Simulation summary

At the r2SCAN level, Cu3NiSe8Zn2 (Imm2) shows a formation energy per atom of -0.19 eV atom⁻¹.
At the PBEsol level, PtPdNi2Si4 (Pm) shows a formation energy per atom of -0.63 eV atom⁻¹.